How well do first-principles methods describe DyOF (R-3m)?

### Lattice constant c
| source | value | notes |
|---|---|---|
| PBEsol | 18.9 Å | calculated |
| lab | 19.04 Å | rhombohedral, hexagonal axes |

### Lattice constant a
| source | value | notes |
|---|---|---|
| PBEsol | 3.786 Å | calculated |
| lab | 3.819 Å | rhombohedral, hexagonal axes |